DFT results

At the PET-OMat-S (machine-learned potential) level, W substituting for Ti in ZrTiH2 in Pmmm (1 in 8) shows a substitution energy of 1.30 eV.

According to MACE-MPA-0 (machine-learned potential), the point defect Al_Pt in PtTiSe₂Te₂ in P-3m1, no. 164 (1/4 substitution) (remark: doubtful: it includes the strain energy of another functional's geometry) has a substitution energy of 0.03 eV.

At the GGA-PBE level, the point defect Sn_Pd in L12 Pd₃Sc (1/24 substitution) (remark: doubtful: it includes the strain energy of another functional's geometry) shows a substitution energy of -0.81 eV.

According to GGA-PBE, the point defect P_Ge (site 2 of 2) in R8 Ge (1/32 substitution) (remark: doubtful: it includes the strain energy of another functional's geometry) has a substitution energy of 0.21 eV.